Computed values

rVV10 gives orthorhombic Ag2 Cd1 Se2 Sn1 Te2 (Fmm2) (remark: doubtful: it includes the strain energy of another functional's geometry) an enthalpy of formation of -0.19 eV per atom.
HSE06 gives cubic ordered Hf0.5Ti0.5Ni2 (F-43m) an enthalpy of formation of -0.29 eV per atom.
LDA predicts that monoclinic Ge2 O8 Sn1 Zn2 (C2/m) (remark: doubtful: it includes the strain energy of another functional's geometry) has a ΔE_mix vs. C2/m Zn2Ge3O8 and C2/m Zn2Sn3O8 of 21.00 meV atom⁻¹.
r2SCAN+D3(BJ) gives monoclinic Cu2 S4 Si1 Zn1 (Pc) (+2% uniaxial strain along [100]) a mean electronic dielectric constant ε_∞ of 6.749 and a directionally averaged long-wavelength refractive index of 2.598.
MACE-MPA-0 (machine-learned potential) predicts that monoclinic As2 Cs1 Sb2 Sr1 (Pm) has a Voigt–Reuss–Hill shear modulus of 11.57 GPa, a Young's modulus (Voigt–Reuss–Hill average) of 30.25 GPa, a Poisson's ratio ν_H in the Hill approximation of 0.307, a longitudinal acoustic velocity (polycrystalline average) of 2.883 km s⁻¹, a transverse elastic wave velocity in the polycrystal of 1.522 km s⁻¹ and a Debye temperature from elastic constants of 156.4 K.
AM05 predicts that orthorhombic Ir1 O4 Pd1 (Cmmm) (+1.5% biaxial strain in the (001) plane) has a mean density of states in a window of roughly ±0.2 eV centred on E_F of 0.830 states/eV per atom and a largest atomic spin magnetic moment of 0.000 μB.
PBEsol predicts that trigonal Co1 O2 Se2 Sr2 Zn1 (P3m1) (remark: not the ground state) has a lowest optical phonon frequency at Γ (imaginary shown as negative) of 57.54 cm^-1.
r2SCAN predicts that chalcopyrite ZnSiN2 has a direction-averaged lattice contribution to the thermal conductivity at 300 K of 53.67 W m⁻¹ K⁻¹, a κ_ph(300 K) perpendicular to the c axis of 52.05 W m⁻¹ K⁻¹, a lattice contribution to the c-axis thermal conductivity at 300 K of 56.90 W m⁻¹ K⁻¹ and a mean phonon thermal conductivity κ_ph at 300 K, excluding phonon-isotope scattering of 56.39 W m⁻¹ K⁻¹.
MACE-MPA-0 (machine-learned potential) gives trigonal Cd3 Hg1 S2 Te2 (P3m1) (+2% uniaxial strain along [0001]) an energy relative to the unstrained structure of 1.916 meV atom⁻¹ and an axial stress under uniaxial loading (tensile positive) of 0.984 GPa.
PET-OMat-S (machine-learned potential) predicts that MoAu2 (Fd-3m) (remark: without LO-TO splitting) has a highest-frequency Γ mode without LO–TO splitting of 272 cm^-1.
PBEsol predicts that tetragonal Al2 Ge1 O1 (I-42d) has a lowest optical phonon frequency at Γ (imaginary shown as negative) of 62.51 cm^-1.
HISS predicts that tetragonal Na1 Rb5 S2 Te1 (P4/mmm) has a mean atomic volume of 49.5 Å³ per atom.